Computed values

compound  space group  method  cV(298 K) [J/(g K)]
trimagnesium dinitride  R-3c, No. 167  DFT (r2SCAN)  0.922
gadolinium metaborate  C2/c, No. 15  DFT (r2SCAN)  0.494
TbAgTe2  P-421m, No. 113  r2SCAN+rVV10  0.187
InRhF6  R-3, No. 148  DFT (r2SCAN)  0.493
zircon-type holmium vanadate  -  DFT (r2SCAN)  0.396
Ba3GaO4F  I4/mcm, No. 140  DFT (r2SCAN)  0.346
Ho(CH3ON)2(HCO2)3  C2, No. 5  DFT (r2SCAN)  0.770
C40 chromium disilicide  -  DFT (r2SCAN)  0.555
chalcopyrite silver aluminum diselenide  -  DFT (r2SCAN)  0.315
Cd(H2PO4)2·2H2O  P21/c, No. 14  r2SCAN+rVV10  0.749
ZnIn2SnO6  R3, No. 146  DFT (r2SCAN)  0.385
BaSiP2  C2/c, No. 15  r2SCAN+rVV10  0.382
TlLuSe2  R-3m, No. 166  r2SCAN+rVV10  0.181
CuAlTe2  I-42d  r2SCAN+rVV10  0.271